With r²SCAN on HSE06 geometries, we obtain for the (Nb_Hf + V_O) complex in monoclinic HfO2 in P21/c (charge -2, spin 1/2, on the O site with 4 Hf at a mean 2.20 Å, about C1 symmetry, nucleus: Hf with 6 O at 2.10 to 2.22 Å, 3.09 Å from the atom with the most spin) (remark: hardly checked against measurements for such a metal; the isotropic part lacks core polarization) a ¹⁷⁷Hf Fermi contact hyperfine interaction of 26.6 MHz and an axial part (A∥ − A_iso)/2 of the ¹⁷⁷Hf hyperfine tensor of -2.33 MHz. With DD-PBE0 on HSE06 geometries, we obtain for Al on Zr's site next to W on Hf's site in HfZrO4 in Pc (polar orthorhombic phase, Hf and Zr in alternate (001) planes, charge -2, spin 3/2, about C1 symmetry, nucleus: O with 1 Hf at 2.10 Å, 1 W at 2.10 Å and 1 Zr at 2.11 Å, 2.1 Å from the atom with the most spin) (remark: the sign means little, as η is near 1) an e²qQ/h for ¹⁷O of -2.18 MHz. With r²SCAN, we obtain for the point defect Pd_Zr in m-ZrO2 (μ_tot(q = -2) = 0 μB, μ_tot(q = -3) = 1 μB) an offset ΔQ of the potential energy curve minima for charge states -2 and -3 of 1.75 amu^½ Å and a maximum displacement of any atom between the q = -2 and q = -3 geometries of 0.19 Å. With r²SCAN+rVV10//rev-vdW-DF2, we obtain for the reaction ZrHCl3* → ZrCl3* + H* on Al-terminated D023-ZrAl3(110) (remark: this method puts whole depositions too far uphill) an energy change of the surface reaction, each species adsorbed on its own of 0.60 eV. With TASK on r²SCAN geometries, we obtain for 4H-SiC (P63mc) doped with 3.8×10²⁰ cm⁻³ In (0.781% of the C sublattice) (ordered neutral h-site dopants, 4 Si neighbors, undoped-host lattice (r2SCAN), site sym. 3m, w/o SOC) (remark: not checked against measurements; another form is close in energy, and other methods may prefer it) an indium character of the conduction band edge of 2.1 % and a conduction band edge spin splitting (minority minus majority) of 0.008 eV. Calculations on the point defect Pb_Ga in beta-Ga2O3 (charge 0, spin 1/2, on the Ga site with 6 O at a mean 2.00 Å, about Cs symmetry, nucleus: Ga with 4 O at 1.81 to 1.85 Å, 3.44 Å from the atom with the most spin, mean of 2 alike) with PBEsol on HSE06 geometries (remark: this charge is never the stable one; the isotropic part lacks core polarization) yield an isotropic hyperfine parameter a(⁶⁹Ga) of 47.2 MHz and a dipolar hyperfine coupling T(⁶⁹Ga) (A∥ = A_iso + 2T) of 1.86 MHz. Calculations on planar-constrained hexagonal h-AlN with 8.33% of the cations replaced by Y (wz (0001) in-plane lattice, ε∥ = +2%, 1 SQS, Al44Y4N48) with DFT-LDA (remark: not checked against measurements) yield a lattice parameter a of 3.212 Å and a c-axis lattice constant of 4.354 Å. Calculations on one impact of a neutral 25 eV Xe atom on Si(100)-2×1 fully covered by F-Si-Si-F dimers (polar angle 0°, aim 0.1 Å from highest Si, trajectory clearing F at 1.5 Å above the top by 0.59 Å and Si at the top by 0.10 Å, T_slab = 0 K, depth origin at the host's highest atom, positive downward) with r²SCAN molecular dynamics (remark: one trajectory, not a mean) yield a projectile dNN (t = 1.3 fs) of 3.62 Å, a projectile dNN (t = 11.6 fs) of 3.01 Å, a projectile dNN (t = 22.4 fs) of 2.41 Å, a projectile dNN (t = 33.6 fs) of 2.00 Å, a projectile dNN (t = 36.1 fs) of 1.98 Å and a projectile dNN (t = 46.2 fs) of 2.23 Å.